{"compound": "α-cristobalite SiO2(101) with a single-silanol density of 4.9 nm⁻²", "system": "band of the antisymmetric Mo-Cl stretch of Cl bonded to Mo (one mode per cell) at the reacting site before the step O-MoCl4* + H2S → O-MoCl3(SH)* + HCl (earlier: MoCl5 binds at O-H and loses Cl as HCl), cell area 1.6 nm²", "method": "PBEsol", "remark": "not checked against measurements", "infrared intensity per cell for polarization perpendicular to the surface [km/mol]": 0.8}